DFT results

SrLaAl3O7 (space group Cmm2, No. 35) by DFT-r2SCAN → elastic stiffness C44 51.8 GPa, elastic stiffness C55 46.1 GPa, elastic stiffness C66 60.3 GPa